Computed values

compound; space group; case; theory; N(E) within ~0.4 eV of EF [states/eV per atom]
orthorhombic WTiSiGe; Pmm2, orthorhombic; Nb(W) defect, 1/8 substitution; r²SCAN; 0.429
hexagonal Au2CuSn3; P6_3/mcm, hexagonal; Ag(Cu) defect, 16.7% Ag doping; GGA-PBEsol; 0.369
tetragonal Zr2N; P4_2/mnm, tetragonal; -; GGA-PBEsol; 0.528
Pt2Pd2GeSi; Cm; Zn substituting for Si (next to 4 Pd and 4 Pt), 1 in 6; r²SCAN; 0.348